Calculated properties

r²SCAN predicts that an In atom (bonded to 5 O; 2.65 Å from the defect) at interstitial H (charge +1; as a hydroxyl; nearest metals Zn at 2.5 Å, Ga at 2.6 Å, Zn at 2.6 Å, In at 2.6 Å and In at 2.8 Å) in amorphous InGaZnO4 of low density (4.75 g/cm³) (remark: not checked against measurements; a learned potential made the glass; without the cell's charged background, about 0.2 eV higher per unit of positive charge; with the core hole its sign may differ) has an initial-state In 1s binding-energy shift (relative to its element's mean in the defect-free film) of -0.07 eV and an initial-state In 1s binding-energy shift (relative to the same atom without the defect) of 0.28 eV.
r²SCAN predicts that an In atom (with a share of the trapped electrons; neighbours O at 2.17, 2.22, 2.35 and 2.37 Å; nearest metal Ga at 2.65 Å; 4.55 Å from the defect) at interstitial H (charge -1; as a hydroxyl; nearest metals Ga at 2.3 Å, Zn at 2.3 Å, In at 2.6 Å, Ga at 2.8 Å and Ga at 3.0 Å) in amorphous In-Ga-Zn-O (In:Ga:Zn = 1:2:1) (remark: not checked against measurements; a learned potential made the glass; it may ionize in a larger cell; metals trap two of the electrons, and in HSE06 such forms are almost never as stable as charge +1; without the cell's charged background, about 0.2 eV higher per unit of positive charge; with the core hole its sign may differ) has an initial-state In 1s binding-energy shift (relative to its element's mean in the defect-free film) of -0.02 eV and an initial-state In 1s binding-energy shift (relative to the same atom without the defect) of -0.69 eV.
r²SCAN gives an In atom (bonded to 5 O; to 6 O without the defect; 3.84 Å from the defect) at an O vacancy holding one H (charge -1; as H on metal; the missing O was bonded to 2 In and 1 Ga; nearest metals Ga at 1.5 Å, In at 1.7 Å, In at 2.3 Å, Ga at 3.8 Å and In at 3.9 Å) in amorphous In-Ga-Zn oxide (In:Ga:Zn = 2:1:1) (remark: not checked against measurements; a learned potential made the glass; metals trap two of the electrons, and in HSE06 such forms are almost never as stable as charge +1; without the cell's charged background, about 0.2 eV higher per unit of positive charge; with the core hole its sign may differ) an initial-state In 1s binding-energy shift (relative to its element's mean in the defect-free film) of -0.28 eV and an initial-state In 1s binding-energy shift (relative to the same atom without the defect) of 0.00 eV.
r²SCAN predicts that an In atom (bonded to 5 O; 3.82 Å from the defect) at interstitial H (charge -1; as H on metal; nearest metals Zn at 1.8 Å, In at 1.9 Å, Zn at 2.4 Å, In at 3.3 Å and Zn at 3.4 Å) in amorphous In-Ga-Zn-O (In:Ga:Zn = 2:1:2) (remark: not checked against measurements; a learned potential made the glass; usually not the lowest form at this charge; without the cell's charged background, about 0.2 eV higher per unit of positive charge; with the core hole its sign may differ) has an initial-state In 1s binding-energy shift (relative to its element's mean in the defect-free film) of -0.04 eV and an initial-state In 1s binding-energy shift (relative to the same atom without the defect) of -0.01 eV.
r²SCAN predicts that an In atom (bonded to 5 O; 3.56 Å from the defect) at interstitial H (charge -1; as H on metal; nearest metals Zn at 1.7 Å, Zn at 1.7 Å, Zn at 1.8 Å, Zn at 2.8 Å and In at 3.2 Å) in In-Zn-O in the amorphous phase (In:Zn at. ratio 1:2) (remark: not checked against measurements; a learned potential made the glass; it may ionize in a larger cell; usually not the lowest form at this charge; without the cell's charged background, about 0.2 eV higher per unit of positive charge; with the core hole its sign may differ) has an initial-state In 1s binding-energy shift (relative to its element's mean in the defect-free film) of -0.05 eV and an initial-state In 1s binding-energy shift (relative to the same atom without the defect) of -0.20 eV.
r²SCAN gives an In atom (bonded to 5 O; 3.89 Å from the defect) at an O vacancy (charge +2; the missing O was bonded to 4 In; nearest metals In at 2.2 Å, In at 2.4 Å, In at 2.4 Å, In at 2.4 Å and Zn at 3.6 Å) in amorphous In-Ga-Zn oxide (In:Ga:Zn = 5:1:3) (remark: not checked against measurements; a learned potential made the glass; without the cell's charged background, about 0.2 eV higher per unit of positive charge; with the core hole its sign may differ) an initial-state In 1s binding-energy shift (relative to its element's mean in the defect-free film) of 0.25 eV and an initial-state In 1s binding-energy shift (relative to the same atom without the defect) of 0.20 eV.
r²SCAN gives an In atom (with a share of the trapped electrons; neighbours O at 2.16, 2.17, 2.31 and 2.36 Å; nearest metal In at 3.04 Å; 2.89 Å from the defect) at interstitial H (charge -1; as a hydroxyl; nearest metals In at 2.3 Å, Zn at 2.3 Å, In at 2.4 Å, In at 2.5 Å and In at 2.9 Å) in In-Zn-O in the amorphous phase (In:Zn at. ratio 2:1) (remark: not checked against measurements; a learned potential made the glass; it may ionize in a larger cell; metals trap two of the electrons, and in HSE06 such forms are almost never as stable as charge +1; includes a lasting rearrangement of the glass; without the cell's charged background, about 0.2 eV higher per unit of positive charge; with the core hole its sign may differ) an initial-state In 1s binding-energy shift (relative to its element's mean in the defect-free film) of 0.18 eV and an initial-state In 1s binding-energy shift (relative to the same atom without the defect) of 0.23 eV.
r²SCAN gives an In atom (bonded to 5 O; 3.16 Å from the defect) at an O vacancy (charge +2; the missing O was bonded to 3 In; nearest metals In at 2.5 Å, In at 2.9 Å, In at 3.2 Å, In at 3.6 Å and In at 3.8 Å) in amorphous form of In2O3 (remark: not checked against measurements; a learned potential made the glass; includes a lasting rearrangement of the glass; without the cell's charged background, about 0.2 eV higher per unit of positive charge; with the core hole its sign may differ) an initial-state In 1s binding-energy shift (relative to its element's mean in the defect-free film) of -0.15 eV and an initial-state In 1s binding-energy shift (relative to the same atom without the defect) of -0.18 eV.